Calculated properties

thermal ALD of NiSi on Ni/Si-terminated NiSi(010) (axes b < a < c) from Ni(Me-amd)2, then SiHCl3, then H2, doses: 10 Pa for 2 s then 100 Pa for 10 s then 100 Pa for 10 s, with 5 s purges, Me-amd: N,N'-dimethylacetamidinate
functional: a mean-field microkinetic model on optB88-vdW//rev-vdW-DF2 (worse than guessing on published processes)
remark: this model missed its lab check; growth from the precursor alone may be false; the precursor already loosens a ligand as it lands; the model has no sink for the precursor's carbon, so any that stays limits growth; saturation is unsure, as dense layers rebuild the surface; unlimited, CVD-like growth from an endless supply of gas, off the film's composition, with solid C favoured
net Ni growth per cycle (200 °C): 1.2 atoms/nm²
net Si growth per cycle (200 °C): 0.21 atoms/nm²
net Ni growth per cycle (300 °C): 47 atoms/nm²
net Si growth per cycle (300 °C): 0.61 atoms/nm²
net Ni growth per cycle (400 °C): 1400 atoms/nm²
net Si growth per cycle (400 °C): 2.6 atoms/nm²

two-step thermal ALD cycle Ni(dmap)2 → O$_{2}$ depositing Ni on Ni(111), doses: 10 Pa for 2 s then 100 Pa for 10 s, with 5 s purges, dmap: 1-dimethylamino-2-propoxide
functional: a mean-field microkinetic model on optB88-vdW//rev-vdW-DF2 (worse than guessing on published processes)
remark: this model missed its lab check; the growth of metal is probably false, as such processes give oxides; the model has no sink for the precursor's carbon, so any that stays limits growth; saturation is unsure, as dense layers rebuild the surface; no growth of Ni, with solid NiO favoured; that may be false, as this functional puts deposition too far uphill
net Ni growth per cycle (100 °C): 0.00 atoms/nm²